Calculated properties

Within r2SCAN+rVV10, N substituting for S (site 3 of 5) in In₂Rb₄S₅ (space group P1̄, triclinic) (x_N = 5%) is found to have a cell spin magnetic moment of 1 Bohr magnetons and a highest spin moment of any atom of 0.779 Bohr magnetons. Within DFT-PBEsol, Mo substituting for Ti in antiferrodistortive O₃SrTi (1 out of 8) (remark: doubtful) is found to have a cell spin magnetic moment of 0.430 Bohr magnetons and a highest spin moment of any atom of 0.176 Bohr magnetons. A (101)-oriented surface of C₂TaZr (space group P4/nmm, tetragonal) (d_slab = 9.1 Å) was studied in DFT-r2SCAN, where its average distance from each atom to its closest neighbor equals 2.148 Å, its slab thickness between the outermost nuclei equals 8.265 Å and its closest atom–atom distance equals 1.985 Å. Within DFT-PBEsol, a (101)-oriented surface of Au₅GeZn₄ (space group P4/mmm, tetragonal) (d_slab = 6.3 Å) is found to have a calculated band gap of 0.00 eV. Within HSEsol, HfNiPt₂ (space group P4/mmm, tetragonal) is found to have a D(E) averaged from about 0.4 eV below to about 0.4 eV above EF of 0.171 states/eV per atom. Within SevenNet-l3i5 (machine-learned potential), Al₂InPdRh₂Zr₃ (space group Amm2, orthorhombic) (remark: doubtful: it relaxed to a cell whose proportions differ from the given one's by over 8%) is found to have a cell volume per atom of 18.7 Å^3/atom. Within HSE12, Sc₂SiTe (space group R3̄m, rhombohedral) is found to have a D(E) averaged from about 0.4 eV below to about 0.4 eV above EF of 0.103 states/eV per atom. Al₇Co₂Fe₂ (space group C2/m, monoclinic) was studied in PBEsol+DMFT, where its largest long-lived d-shell local moment in the paramagnetic state equals 0.560 Bohr magnetons, its instantaneous d-shell moment (maximum over sites) equals 1.740 Bohr magnetons and its ratio of the quasiparticle effective mass to the band mass equals 1.626. A neutral vacancy on the Hf sublattice in a sheet of Hf₂S₆Sn (calculated in a cell of 36 atoms) was studied in DFT-r2SCAN, where its valence band maximum below the vacuum level equals 6.74 eV. Within DFT-r2SCAN, Mg₂Pd₃Pt (space group Cmmm, orthorhombic) is found to have a D(E) averaged from about 0.4 eV below to about 0.4 eV above EF of 0.456 states/eV per atom. Within DFT-r2SCAN, I substituting for Cl in Ba2AuO2Cl (space group R-3m) (1 in 7) is found to have a cell parameter a of 4.325 Å, a unit-cell parameter c of 29.39 Å, an avg. dopant–NN distance (12 neighbors) of 3.667 Å and a relative change in mean atomic volume of 1.702 %. A neutral Te vacancy (next to 6 Pb) in SrPb2Te3 (space group P-3m1) (24-atom cell, from the pure elements) was studied in MACE-MPA-0 (machine-learned potential) (remark: doubtful), where its E_f equals 2.19 eV.